First-principles data

[transition-state theory on rev-vdW-DF2//r²SCAN+rVV10] a-HfO2 with 6.7 F/nm², reaction MoO2Cl2 → MoO2Cl* + Cl*, 1.19 nm² periodic slab, gas held at 10 Pa (remark: this method missed its lab check on sticking probabilities; includes a rearrangement of the surface; one patch of a glass that a learned potential made; the product can fall back, so it assumes a further step that takes 1 s; the slab has a lower form; with estimated vibrations): log10 of the net rate per site in s⁻¹, ignoring competing reactions (150 °C) = -4.0, log10 of the net rate per site in s⁻¹, ignoring competing reactions (250 °C) = -3.6, log10 of the net rate per site in s⁻¹, ignoring competing reactions (350 °C) = -4.6, log10 of the net rate per site in s⁻¹, ignoring competing reactions (450 °C) = -5.7
[transition-state theory on ωB97M-V//r²SCAN+rVV10] amorphous SiO2 with 4.1 OH/nm², reaction O-[C10H23Si]* + Hf(NMe2)4 → O-Hf(NMe2)3* + [C10H23Si]NMe2 (Hf(NMe2)4 = tetrakis(dimethylamido)hafnium) at a full inhibitor layer of (dimethylamino)dimethyl(octyl)silane (bound by SiMe2(nOct)(NMe2) + H* → SiC10H23* + C2H7N; 2.8 per nm²), 1.45 nm² periodic slab, gas held at 10 Pa (remark: not checked against measurements; one patch of a glass that a learned potential made; the slab has a lower form; with estimated vibrations): log10 of the net rate per site in s⁻¹, ignoring competing reactions (150 °C) = -23.5, log10 of the net rate per site in s⁻¹, ignoring competing reactions (250 °C) = -20.1, log10 of the net rate per site in s⁻¹, ignoring competing reactions (350 °C) = -17.7
[transition-state theory on r²SCAN+rVV10] bare ruthenium(0001), reaction Ru(tmm)(CO)3 → Ru(tmm)(CO)2* + CO* (Ru(tmm)(CO)3 = tricarbonyl(trimethylenemethane)ruthenium) at a full inhibitor layer of p-toluidine (bound by toluidine → C7H8N* + ½ H2; 1.9 per nm²), less one molecule per cell,, 1.57 nm² periodic slab, gas held at 10 Pa (remark: not checked against measurements; an unconfirmed saddle; the product can fall back, so it assumes a further step that takes 1 s; with estimated vibrations): log10 of the net rate per site in s⁻¹, ignoring competing reactions (150 °C) = 0.3, log10 of the net rate per site in s⁻¹, ignoring competing reactions (250 °C) = 0.2, log10 of the net rate per site in s⁻¹, ignoring competing reactions (350 °C) = 0.2
[transition-state theory on r²SCAN+rVV10] bare tungsten(110), reaction Si2Cl6 → Si(SiCl3)Cl2* + Cl* at a full inhibitor layer of butanethiol (bound by BuSH → C4H9S* + ½ H2; 6.1 per nm²), 1.48 nm² periodic slab, gas held at 10 Pa (remark: not checked against measurements; from a constrained structure, not a true saddle; the final products' energy is unknown; the inhibitors move aside, over an unknown barrier; with estimated vibrations): log10 of the net rate per site in s⁻¹, ignoring competing reactions (250 °C) = -26.7, log10 of the net rate per site in s⁻¹, ignoring competing reactions (400 °C) = -20.9, log10 of the net rate per site in s⁻¹, ignoring competing reactions (550 °C) = -17.2
[transition-state theory on r²SCAN+rVV10] pristine TiN(100), reaction [C4H9S]* + AlH3(NMe3) → H* + [C4H9S]AlH2(NMe3) (AlH3(NMe3) = trihydrido(trimethylamine)aluminium) at a full inhibitor layer of butanethiol (bound by BuSH → C4H9S* + ½ H2; 5.6 per nm²), less one molecule per cell,, 1.78 nm² periodic slab, gas held at 10 Pa (remark: not checked against measurements; from a constrained structure, not a true saddle; its electronic state is in doubt; the products lie above the transition state; the reference layer relaxed to a lower form; the separated products may be too high; the top may be a constrained point on the way into the layer; with estimated vibrations): log10 of the net rate per site in s⁻¹, ignoring competing reactions (150 °C) = -5.5, log10 of the net rate per site in s⁻¹, ignoring competing reactions (250 °C) = -3.3, log10 of the net rate per site in s⁻¹, ignoring competing reactions (350 °C) = -2.0
[transition-state theory on rev-vdW-DF2//r²SCAN+rVV10] bare copper(111), reaction C2F3O2* + H2 → CF3COOH + H* at a full inhibitor layer of CF3COOH (bound by CF3COOH → C2O2F3* + ½ H2; 6.1 per nm²), 1.48 nm² periodic slab, gas held at 10 Pa (remark: r2SCAN+rVV10 missed its lab check on layers' densities and losses): log10 of the net rate per site in s⁻¹, ignoring competing reactions (150 °C) = -6.1, log10 of the net rate per site in s⁻¹, ignoring competing reactions (250 °C) = -4.4, log10 of the net rate per site in s⁻¹, ignoring competing reactions (350 °C) = -3.3, log10 of the net rate per site in s⁻¹, ignoring competing reactions (450 °C) = -2.5
[transition-state theory on r²SCAN+rVV10] bare Mo(110), reaction MoO2Cl2 → MoOCl2* + O* at a full inhibitor layer of butanethiol (bound by BuSH → C4H9S* + ½ H2; 5.9 per nm²), less one molecule per cell,, 1.54 nm² cell, gas at 10 Pa (remark: not checked against measurements; from a constrained structure, not a true saddle; the adsorbed precursor is ionized, so this holds only at about one per cell; the top may be a constrained point on the way into the layer; with estimated vibrations): log10 of the net rate per site in s⁻¹, ignoring competing reactions (250 °C) = 4.2, log10 of the net rate per site in s⁻¹, ignoring competing reactions (400 °C) = 4.0, log10 of the net rate per site in s⁻¹, ignoring competing reactions (550 °C) = 3.4
[transition-state theory on HSE06-D3(BJ)//r²SCAN+rVV10] amorphous Si3N4 surface with 4.3 NH2 nm⁻² and 4.3 NH nm⁻², reaction [C8H17O3P]H* + Hf(NMe2)4 → [C8H17O3P]Hf(NMe2)3* + HNMe2 (Hf(NMe2)4 = tetrakis(dimethylamido)hafnium) at a full inhibitor layer of octylphosphonic acid (bound by OctPO3H2 + NH2* → PC8H18O3* + NH3; 4.3 per nm²), less one molecule per cell,, 1.16 nm² periodic slab, gas held at 10 Pa (remark: not checked against measurements; from a constrained structure, not a true saddle; its edge-sharing tetrahedra may be unusually reactive; one patch of a glass that a learned potential made; the reference layer relaxed to a lower form; the slab has a lower form; with estimated vibrations): log10 of the net rate per site in s⁻¹, ignoring competing reactions (150 °C) = -15.4, log10 of the net rate per site in s⁻¹, ignoring competing reactions (250 °C) = -13.7, log10 of the net rate per site in s⁻¹, ignoring competing reactions (350 °C) = -12.6